DFT results

compound & symmetry & theory & remark & energy of formation [eV/atom] \\
\hline
Lu$_{4}$SbSe$_{3}$ & I4/mmm & r2SCAN & - & -1.63 \\
Sn$_{3}$TeSe$_{5}$ & R3 & MACE-MPA-0 (machine-learned potential) & doubtful: it includes the strain energy of another functional's geometry & -0.31 \\
Cu$_{2}$Rh$_{3}$ & R$\bar{3}$m & PBEsol & - & 0.04 \\
LaRu4Sb12 & Im-3 & rev-vdW-DF2 & - & -0.23 \\
SnZr$_{2}$La & Cmcm & GAM & - & -0.30 \\
Ni$_{5}$Co$_{6}$Nb & Cmmm & PBEsol & - & 0.10 \\
tetragonal Cl$_5$MoORb$_2$ & #107 & r2SCAN & - & -1.84 \\
CsScTe2 & Ama2 & PET-OMAD-S (machine-learned potential) & - & -1.11 \\
Co5Si3 & Cmmm & optB88-vdW & doubtful: it includes the strain energy of another functional's geometry & -0.38 \\
Pt2Se3 & R-3m & PET-OMat-S (machine-learned potential) & doubtful: it includes the strain energy of another functional's geometry & -0.36 \\
BiLuSr$_{2}$O$_{6}$ & C2/m & LDA & doubtful: it includes the strain energy of another functional's geometry & -2.77 \\
Li2TaO3 & Immm & r2SCAN & - & -2.62 \\
In2BAl2P5 & I-4m2 & MACE-MPA-0 (machine-learned potential) & - & -0.22 \\
ZnWV & P3m1 & rev-vdW-DF2 & - & 0.16 \\
MnAgS$_{2}$ & R3m & PBEsol & - & -0.40 \\
MoHf$_{3}$Se$_{6}$ & R$\bar{3}$ & TM & doubtful: it includes the strain energy of another functional's geometry & -1.10 \\
Sb$_{2}$AsSe$_{2}$ & C2/m & r²SCAN+D3(BJ) & - & -0.20 \\
K3Cl2Br & P-3m1 & PBEsol+D3 & - & -2.22 \\
Al$_{5}$N$_{2}$P$_{2}$Sb & R3m & mBEEF & doubtful: it includes the strain energy of another functional's geometry & -0.53 \\
Ni$_{3}$Mo & Pm$\bar{3}$n & GAM & - & 0.06 \\
Sm$_{2}$BaSe$_{3}$ & P$\bar{3}$m1 & r2SCAN & - & -2.34 \\
InAg$_{2}$BaSe$_{4}$ & I$\bar{4}$2m & PET-OMAD-S (machine-learned potential) & - & -0.71 \\
InNiSc$_{2}$O$_{6}$ & R3 & r2SCAN & - & -2.57 \\
copper(I) tetrabromoaluminate & I$\bar{4}$ & AM05 & - & -0.91 \\
TiHf$_{2}$S$_{6}$ & C2/m & r²SCAN+D3(BJ) & - & -1.78 \\
P$_{8}$Te$_{9}$ & R$\bar{3}$m & rev-vdW-DF2 & - & 0.17 \\
Ga$_{2}$InY$_{2}$As$_{5}$ & I4mm & OFR2 & - & -0.64 \\
Co$_{6}$Pd & C2/m & PBEsol & - & 0.06 \\
Zn$_{3}$Cd$_{2}$S$_{4}$Te & R3m & PBEsol & - & -0.59 \\
lead scandium tantalate & P4/mmm & SevenNet-0+D3(BJ) (machine-learned potential) & - & -2.42 \\
Mo$_{3}$Ti$_{2}$Ta & I4/mmm & optB88-vdW & doubtful: it includes the strain energy of another functional's geometry & -0.12 \\
Pt$_{3}$Se & Cmcm & AM05 & doubtful: it includes the strain energy of another functional's geometry & 0.11 \\